Task: estimate the TASK result for W on In's site with added H near the interface of amorphous HfO2 on amorphous In3GaZn2O8 (1.3 Å into the amorphous In3GaZn2O8 from interface 1) (remark: one site in one model; a metastable level in HSE06; the glass itself may hold the carrier; includes a wider rearrangement of the stack; the same calculation in HSE06 missed its lab check).
Answer: (+2/+1) charge transition level above the a-In3GaZn2O8 VBM 1.80 eV

Task: estimate the HSE06 result for near-interfacial V_O defect containing 2 added H atoms, a-Al2O3 on a-In3GaZn2O8 (depth in a-In3GaZn2O8 = 0.4 Å, relative to interface 1) (remark: one site in one model; one charge is only metastable; the glass itself may hold the carrier; this method missed its lab check).
Answer: (+2/0) charge transition level above the a-In3GaZn2O8 VBM 3.03 eV